{"formula": "the aqueous equilibrium [CeF5]²⁻ + H2O ⇌ [CeF5(OH)]³⁻ + H⁺", "xc": "ωB97M-V/SMD//B3LYP-D4 with no outer waters and a literature proton hydration energy", "remark": "this method missed its lab check; the method's mean absolute error on like measurements is 4.1 log units", "−log₁₀ K_a (T = 25 °C)": 18.1, "standard Gibbs free energy of reaction at 25 °C [kJ mol⁻¹]": 103.4}
{"formula": "dissociation equilibrium [Sr(NH3)(H2O)8]²⁺ ⇄ H⁺ + [Sr(NH3)(OH)(H2O)5]⁺ + 2 H2O in aqueous medium", "xc": "PBE0-D3(BJ)/SMD//B3LYP-D4 with no outer waters and a literature proton hydration energy", "remark": "the same calculation in ωB97M-V/SMD missed its lab check; the method's mean absolute error on like measurements is 4.1 log units", "−log₁₀ K_a (T = 25 °C)": 15.5}
{"formula": "the aqueous equilibrium HBr ⇌ Br⁻ + H⁺", "xc": "PBE0-D3(BJ)/SMD//B3LYP-D4 with 12 explicit outer waters", "remark": "the method's mean absolute error on like measurements is 1.6 log units; a species often fell apart among outer waters", "−log₁₀ K_a (T = 25 °C)": -14.7}
{"formula": "acid dissociation [Bi(OH)3(H2O)] ⇌ [Bi(OH)4]⁻ + H⁺ in water", "xc": "ωB97M-V/SMD//B3LYP-D4 with 12 explicit outer waters", "remark": "this method missed its lab check; the method's mean absolute error on like measurements is 1.6 log units", "−log₁₀ K_a (T = 25 °C)": 11.4, "standard Gibbs free energy of reaction at 25 °C [kJ mol⁻¹]": 65.3}
{"formula": "the aqueous equilibrium [Hf(OH)2(H2O)6]²⁺ ⇌ [Hf(OH)3(H2O)4]⁺ + H2O + H⁺", "xc": "r²SCAN-D4/SMD//B3LYP-D4 with no outer waters and a literature proton hydration energy", "remark": "the same calculation in ωB97M-V/SMD missed its lab check; the method's mean absolute error on like measurements is 4.0 log units", "−log₁₀ K_a (T = 25 °C)": -0.3}
{"formula": "loss of H⁺ from the monoanion HCO3⁻ to form the dianion CO3²⁻ in water", "case": "ligand, in any protonation state: carbonate", "xc": "ωB97M-V/SMD//B3LYP-D4 with 12 explicit outer waters", "remark": "the method's mean absolute error on like measurements is 1.1 log units", "−log₁₀ K_a (T = 25 °C)": 10.6, "standard Gibbs free energy of reaction at 25 °C [kJ mol⁻¹]": 60.6}
{"formula": "proton dissociation step [Ru(C3H4N2)(H2O)5]^3+ <=> [Ru(C3H4N2)(OH)(H2O)4]^2+ + H^+ in water", "case": "ligand, in any protonation state: pyrazole", "xc": "ωB97M-V/SMD//B3LYP-D4 with no outer waters and a literature proton hydration energy", "remark": "this method missed its lab check; the method's mean absolute error on like measurements is 4.1 log units", "−log₁₀ K_a (T = 25 °C)": -6.0, "standard Gibbs free energy of reaction at 25 °C [kJ mol⁻¹]": -34.5}
{"formula": "acid dissociation [WO(O2)2(H2O)2] ⇌ [WO(O2)2(OH)(H2O)]⁻ + H⁺ in water", "case": "ligand, in any protonation state: peroxide", "xc": "ωB97M-V/SMD//B3LYP-D4 with 12 explicit outer waters", "remark": "this method missed its lab check; the method's mean absolute error on like measurements is 1.6 log units", "−log₁₀ K_a (T = 25 °C)": -1.1, "standard Gibbs free energy of reaction at 25 °C [kJ mol⁻¹]": -6.2}
{"formula": "aqueous equilibrium [CdF3(H2O)2]⁻ ⇌ [CdF3(OH)]²⁻ + H2O + H⁺", "xc": "LC-ωPBE-D3(BJ)/SMD//B3LYP-D4 with no outer waters and a literature proton hydration energy", "remark": "the same calculation in ωB97M-V/SMD missed its lab check; the method's mean absolute error on like measurements is 4.1 log units", "−log₁₀ K_a (T = 25 °C)": 13.9}
{"formula": "aqueous-phase deprotonation reaction [Fe(C2H3O2)(H2O)5]²⁺ → [Fe(C2H3O2)(OH)(H2O)4]⁺ + H⁺", "case": "ligand, in any protonation state: acetate", "xc": "ωB97M-V/SMD//B3LYP-D4 with no outer waters and a literature proton hydration energy", "remark": "this method missed its lab check; the method's mean absolute error on like measurements is 4.1 log units", "−log₁₀ K_a (T = 25 °C)": -3.1, "standard Gibbs free energy of reaction at 25 °C [kJ mol⁻¹]": -17.6}
{"formula": "the aqueous equilibrium [CrO2(OH)2] ⇌ [CrO3(OH)]⁻ + H⁺", "xc": "PBE0-D3(BJ)/SMD//B3LYP-D4 with 12 explicit outer waters", "remark": "the same calculation in ωB97M-V/SMD missed its lab check; the method's mean absolute error on like measurements is 2.2 log units; a species often fell apart among outer waters", "−log₁₀ K_a (T = 25 °C)": -3.6}
{"formula": "formation of [Pd(OH)4]²⁻(aq) and H⁺(aq) from [Pd(OH)3(H2O)]⁻(aq)", "xc": "LC-ωPBE-D3(BJ)/SMD//B3LYP-D4 with no outer waters and a literature proton hydration energy", "remark": "the same calculation in ωB97M-V/SMD missed its lab check; the method's mean absolute error on like measurements is 4.1 log units", "−log₁₀ K_a (T = 25 °C)": 15.3}
{"formula": "formation of [Ge(C6H4O7)(OH)2(H2O)]²⁻(aq) and H⁺(aq) from [Ge(C6H5O7)(OH)2(H2O)]⁻(aq)", "case": "ligand, in any protonation state: citrate", "xc": "PBE0-D3(BJ)/SMD//B3LYP-D4 with no outer waters and a literature proton hydration energy", "remark": "the same calculation in ωB97M-V/SMD missed its lab check; the method's mean absolute error on like measurements is 4.1 log units", "−log₁₀ K_a (T = 25 °C)": 8.1}
{"formula": "acid ionization C5H6N⁺(aq) ⇌ H⁺(aq) + C5H5N(aq)", "case": "ligand, in any protonation state: pyridine", "xc": "PBE0-D3(BJ)/SMD//B3LYP-D4 with 12 explicit outer waters", "remark": "the method's mean absolute error on like measurements is 1.6 log units", "−log₁₀ K_a (T = 25 °C)": 4.4}
{"formula": "aqueous equilibrium [Ce(H2O)9]⁴⁺ ⇌ [Ce(OH)(H2O)7]³⁺ + H2O + H⁺", "xc": "ωB97M-V/SMD//B3LYP-D4 with no outer waters and a literature proton hydration energy", "remark": "this method missed its lab check; the method's mean absolute error on like measurements is 4.1 log units", "−log₁₀ K_a (T = 25 °C)": -11.8, "standard Gibbs free energy of reaction at 25 °C [kJ mol⁻¹]": -67.3}
{"formula": "loss of H⁺ from [Pd(OH)3(H2O)3]⁺ to give [Pd(OH)4(H2O)2] in water", "xc": "PBE0-D3(BJ)/SMD//B3LYP-D4 with no outer waters and a literature proton hydration energy", "remark": "the same calculation in ωB97M-V/SMD missed its lab check; the method's mean absolute error on like measurements is 4.1 log units", "−log₁₀ K_a (T = 25 °C)": 3.2}